DFT results

Compound  Case  Theory  Remark  Bond length Ru-O [Å]  Shortest bond length Ru-Ru [Å]  Longest bond length Ru-Ru [Å]  Bond length Ru-C (to the adsorbate) [Å]  Bond length Ru-Cr (to the adsorbate) [Å]
Ru(0001) slab with an ordered (2×2) overlayer of O adatoms in threefold hcp positions (¼ monolayer)  surface Ru atom (bonded to O and 9 Ru, and to 2 C and Cr of the adsorbate; 0.9 Å below the adsorbate-free surface's top heavy atom; one of 3 alike) beside intact adsorbed Cr(CO)6, θ = 0.99 nm⁻²  r2SCAN+rVV10  at best metastable, as a reacted form is lower  2.04  2.69  2.81  2.21  2.73